First-principles data

At the transition-state theory on rev-vdW-DF2//r2SCAN+rVV10 (no better than guessing on published processes) level, the initial uptake of tricarbonyl(trimethylenemethane)ruthenium after the inhibitor butyltrihydroxysilane (100 Pa; a full layer wherever it stays) on clean TiN(100) vs. amorphous Si$_{3}$N$_{4}$ (4.3 NH$_{2}$/nm², 4.3 NH/nm²) (gas-phase precursor at a pressure of 10 Pa) (remark: this method missed its lab check on sticking probabilities; first steps on ideal surfaces, not a film's selectivity; one patch of a glass that a learned potential made; the slab has a lower form; this approach missed its lab check on selectivity; uptake on Si3N4 is rough; uptake on TiN(100) may be too low) shows a log₁₀ of the uptake selectivity ratio, TiN(100) over Si$_{3}$N$_{4}$, at 150 °C of -77.9, a log₁₀ of the uptake selectivity ratio, TiN(100) over Si$_{3}$N$_{4}$, at 250 °C of -63.4 and a log₁₀ of the uptake selectivity ratio, TiN(100) over Si$_{3}$N$_{4}$, at 350 °C of -53.6.

At the optB88-vdW//rev-vdW-DF2 level, NHNH adsorbed on Ir(111) (remark: the same calculation in rev-vdW-DF2 missed its lab check) shows an adsorption energy (negative values indicate binding) of -2.06 eV and a formation energy w.r.t. NH$_{3}$(g) + H$_{2}$(g) of 1.11 eV.